RPBE run on Mg diffusion in the fcc Al matrix, away from grain boundaries (remark: the same calculation in r2SCAN missed its lab check) finished: migration barrier of the Mg_Al–V_Al complex = 0.55 eV